[HSE06@PBE] Ga6P4SbAs [Pm, monoclinic], (001) plane strained biaxially by -2.4%: calculated minimum vertical band gap = 1.045 eV
[LAK] Ge2BiSbTe5 [P1, triclinic], ordered P1 structure with 33% unlike-atom pairs (remark: doubtful: it includes the strain energy of another functional's geometry): formation energy from the elements = 0.01 eV per atom
[DFT (LDA)] PbSi2C2Sn [P3m1, trigonal]: near-Fermi-level density of states (DOS, window half-width ≈ 0.2 eV) = 0.291 states/eV per atom
[DFT (LDA)] Ga2AlP2Sb [P3m1]: elastic constant C44 = 38.34 GPa, νH = 0.263, Vickers hardness predicted by an empirical model = 6.292 GPa, speed of sound (longitudinal, polycrystalline) = 5.472 km/s, transverse acoustic velocity vT in polycrystalline form = 3.102 km/s, Debye temperature from elastic constants = 364.4 K
[DFT (LDA)] stannic oxide [P6222, hexagonal], in the unit cell of TiO2: calculated minimum vertical band gap = 2.303 eV; vs expt.: unstrained SnO2 (tetragonal, P42/mnm): band gap 3.54 eV (300 K)
[mBJ] ordered ZnS0.5Se0.5 [P3m1, trigonal], +2% biaxial strain parallel to (0001), zero out-of-plane strain: calculated minimum vertical band gap = 2.931 eV
[PBEsol+U] rutile-type chromium(IV) oxide, +1.5% [001] uniaxial strain: calculated band gap = 0.00 eV
[DFT-PBEsol] FeRu [Pm-3m, cubic]: near-Fermi-level density of states (DOS, window half-width ≈ 0.2 eV) = 1.300 states/eV per atom, mean carrier speed at the Fermi energy = 3.932 10⁵ m/s, spin polarization near the Fermi level = -22.12 %, Hill-averaged shear modulus GH = 104.3 GPa, E_VRH = 274.6 GPa, elastic constant C11 = 314.4 GPa